Computed values

According to r2SCAN+U, KBaFeF6 in P312 has a net magnetization of 0.00 μB per atom.
According to r²SCAN, Co3Ni12Cu in P4/mmm has a net magnetization of 0.89 μB per atom.
At the r²SCAN level, AlRh6Fe in C2/m shows a net magnetization of 0.00 μB per atom.
According to r²SCAN, La4RhSn2 in P21/m has a net magnetization of 0.05 μB per atom.
At the r²SCAN level, Fr3TeF8 in I-42m shows a net magnetization of 0.00 μB per atom.
At the r2SCAN+U level, MnSrSi4O10 in P4/ncc shows a net magnetization of 0.00 μB per atom.
According to r²SCAN, Ag4Mg9Sc11 in Cmmm has a net magnetization of 0.00 μB per atom.
At the r2SCAN+U level, VCrO4 in Pmn2_1 shows a net magnetization of 0.50 μB per atom.
According to r2SCAN+U, NaMn2AcF8 in I-4 has a net magnetization of 0.00 μB per atom.
According to r²SCAN, SnRhSr2O6 in P2_1/c has a net magnetization of 0.00 μB per atom.
At the r2SCAN+rVV10 level, C13H14BrCuN3O6 in P-1 shows a net magnetization of 0.03 μB per atom.
At the r2SCAN+rVV10 level, PaPb3Na2Se6 in C2/m shows a net magnetization of 0.08 μB per atom.
According to r²SCAN, U2NpZrN4 in P2/m has a net magnetization of 0.00 μB per atom.
At the r²SCAN level, VRhMnSe4 in P1 shows a net magnetization of 0.00 μB per atom.
At the r2SCAN+U+rVV10 level, V3Cs6Br14 in P3 shows a net magnetization of 0.30 μB per atom.
According to r²SCAN, Co12Zr2B7 in P-6 has a net magnetization of 0.00 μB per atom.
At the r2SCAN+rVV10 level, MnAl2Te4 in Pnma shows a net magnetization of 0.00 μB per atom.
According to r2SCAN+U, Sn2NpKCl8 in P-1 has a net magnetization of 0.33 μB per atom.
At the r2SCAN+U level, TiLuO3 in Cc shows a net magnetization of 0.07 μB per atom.
At the r2SCAN+U level, MnMgBi2O6 in R3 shows a net magnetization of 0.00 μB per atom.
According to r2SCAN+U, BaNiP2O8 in P-3 has a net magnetization of 0.00 μB per atom.
At the r²SCAN level, Gd2Re2Si2B in C2/m shows a net magnetization of 2.04 μB per atom.
According to r²SCAN, In5V2Hf4 in P2/m has a net magnetization of 0.00 μB per atom.
At the r2SCAN+U level, KTl2Cu2F7 in I4/mmm shows a net magnetization of 0.00 μB per atom.